First-principles data

(Ba, Ta) co-doped monoclinic HfO2 (P21/c) with 3.12% Ba and 6.25% Ta on the cation sites, stress-free, one quasi-random Hf29Ta2BaO64 cell by r²SCAN+rVV10 -> beta angle of the monoclinic unit cell 98.9 deg, volume per cation site 34.51 Å3
P21/c monoclinic phase of ZrO2 with Na dopants at 6.25% of cation sites and charge-neutralizing O vacancies at 4.69% of sites, stress-free, one quasi-random Zr30Na2O61 cell by r²SCAN+rVV10 -> beta angle of the monoclinic unit cell 99.1 deg, volume per cation site 35.27 Å3